Computed values

Within r2SCAN+rVV10, AgIn4SbSe8 (No. 160) is found to have a Vzz at the Ag nucleus of -1.59 ×10²¹ V/m², an asymmetry parameter of the electric field gradient at Ag of 0.00, a Vzz at the Sb nucleus of -4.51 ×10²¹ V/m², an asymmetry parameter of the electric field gradient at Sb of 0.00, a Sb quadrupolar coupling magnitude of 59.2 MHz and a highest nuclear quadrupole resonance frequency of antimony of 17.8 MHz.

Pb2Y2O7 (Fd-3m) was studied in r²SCAN, where its Vzz at the Pb nucleus equals 28.9 ×10²¹ V/m², its asymmetry parameter of the electric field gradient at Pb equals 0.00, its Vzz at the Y nucleus equals -6.83 ×10²¹ V/m² and its asymmetry parameter of the electric field gradient at Y equals 0.00.

Within r2SCAN+rVV10, cesium sodium gadolinium chloride double perovskite is found to have a Vzz at the Cs nucleus of 0.00 ×10²¹ V/m², a Vzz at the Na nucleus of 0.00 ×10²¹ V/m², a Vzz at the Gd nucleus of 0.00 ×10²¹ V/m², a Vzz at the Cl nucleus of 2.73 ×10²¹ V/m², an asymmetry parameter of the electric field gradient at Cl of 0.00 and a Cl quadrupolar coupling magnitude of 5.39 MHz.

RbPu2F7 (No. 65) was studied in r2SCAN+U, where its Vzz at the Rb nucleus equals -3.75 ×10²¹ V/m², its asymmetry parameter of the electric field gradient at Rb equals 0.62, its Rb quadrupolar coupling magnitude equals 12.1 MHz and its highest nuclear quadrupole resonance frequency of rubidium equals 6.44 MHz.

Within r²SCAN, Au4Zn2In (Cmcm) is found to have a Vzz at the Zn nucleus of -3.95 ×10²¹ V/m², an asymmetry parameter of the electric field gradient at Zn of 0.12, a Zn quadrupolar coupling magnitude of 11.6 MHz, a highest nuclear quadrupole resonance frequency of zinc of 3.48 MHz, a Vzz at the In nucleus of 19.1 ×10²¹ V/m² and an asymmetry parameter of the electric field gradient at In of 0.32.

Within r²SCAN, NbCoRu2 (No. 38) is found to have a Vzz at the Co nucleus of 3.68 ×10²¹ V/m², an asymmetry parameter of the electric field gradient at Co of 0.35, a Co quadrupolar coupling magnitude of 37.4 MHz and a highest nuclear quadrupole resonance frequency of cobalt of 7.91 MHz.

Ca2Ge2Bi (No. 127) was studied in r2SCAN+rVV10, where its Vzz at the Ca nucleus equals 1.90 ×10²¹ V/m², its asymmetry parameter of the electric field gradient at Ca equals 0.80, its Ca quadrupolar coupling magnitude equals 1.87 MHz, its highest nuclear quadrupole resonance frequency of calcium equals 0.374 MHz, its Vzz at the Ge nucleus equals -9.60 ×10²¹ V/m² and its asymmetry parameter of the electric field gradient at Ge equals 0.31.

Ni2InP (No. 59) was studied in r²SCAN, where its Vzz at the Ni nucleus equals -3.08 ×10²¹ V/m², its asymmetry parameter of the electric field gradient at Ni equals 0.31, its Ni quadrupolar coupling magnitude equals 12.1 MHz, its highest nuclear quadrupole resonance frequency of nickel equals 6.13 MHz, its Vzz at the In nucleus equals 2.71 ×10²¹ V/m² and its asymmetry parameter of the electric field gradient at In equals 0.69.

Within r²SCAN, Cs2Tl3Sb (No. 15) is found to have a Vzz at the Cs nucleus of -3.90 ×10²¹ V/m², an asymmetry parameter of the electric field gradient at Cs of 0.78, a Cs quadrupolar coupling magnitude of 0.323 MHz, a highest nuclear quadrupole resonance frequency of cesium of 0.065 MHz, a Vzz at the Sb nucleus of -16.1 ×10²¹ V/m² and an asymmetry parameter of the electric field gradient at Sb of 0.82.

C18H10F2N2O4 (No. 2) was studied in r2SCAN+rVV10, where its Vzz at the N nucleus equals -7.97 ×10²¹ V/m², its asymmetry parameter of the electric field gradient at N equals 0.27, its N quadrupolar coupling magnitude equals 3.94 MHz, its highest nuclear quadrupole resonance frequency of nitrogen equals 3.22 MHz, its Vzz at the F nucleus equals 28.3 ×10²¹ V/m² and its asymmetry parameter of the electric field gradient at F equals 0.15.

Mg8RuPd2 (No. 71) was studied in r²SCAN, where its Vzz at the Ru nucleus equals -4.85 ×10²¹ V/m², its asymmetry parameter of the electric field gradient at Ru equals 0.19, its Ru quadrupolar coupling magnitude equals 53.9 MHz, its highest nuclear quadrupole resonance frequency of ruthenium equals 16.1 MHz, its Vzz at the Pd nucleus equals 4.05 ×10²¹ V/m² and its asymmetry parameter of the electric field gradient at Pd equals 0.96.

Within r2SCAN+U, Sr2FeWO6 (P-1) is found to have a Vzz at the W nucleus of -1.98 ×10²¹ V/m² and an asymmetry parameter of the electric field gradient at W of 0.49.

KPbLaCl6 (No. 102) was studied in r2SCAN+rVV10, where its Vzz at the K nucleus equals 0.72 ×10²¹ V/m², its asymmetry parameter of the electric field gradient at K equals 0.38, its K quadrupolar coupling magnitude equals 1.05 MHz, its highest nuclear quadrupole resonance frequency of potassium equals 0.537 MHz, its Vzz at the Pb nucleus equals 4.04 ×10²¹ V/m² and its asymmetry parameter of the electric field gradient at Pb equals 0.91.

Within r²SCAN, MgNi6Zn6 (No. 71) is found to have a Vzz at the Mg nucleus of 0.24 ×10²¹ V/m², an asymmetry parameter of the electric field gradient at Mg of 0.84, a Mg quadrupolar coupling magnitude of 1.13 MHz and a highest nuclear quadrupole resonance frequency of magnesium of 0.307 MHz.

Within r2SCAN+rVV10, ordered AuGa0.5Al0.5Se2 (No. 82) is found to have a Vzz at the Ga nucleus of -0.60 ×10²¹ V/m², an asymmetry parameter of the electric field gradient at Ga of 0.00, a Ga quadrupolar coupling magnitude of 2.49 MHz, a highest nuclear quadrupole resonance frequency of gallium of 1.25 MHz, a Vzz at the Al nucleus of -0.167 ×10²¹ V/m² and an asymmetry parameter of the electric field gradient at Al of 0.00.

Mg8PdIn2 (No. 71) was studied in r²SCAN, where its Vzz at the Pd nucleus equals 3.49 ×10²¹ V/m², its asymmetry parameter of the electric field gradient at Pd equals 0.64, its Pd quadrupolar coupling magnitude equals 55.8 MHz, its highest nuclear quadrupole resonance frequency of palladium equals 15.7 MHz, its Vzz at the In nucleus equals -3.91 ×10²¹ V/m² and its asymmetry parameter of the electric field gradient at In equals 0.07.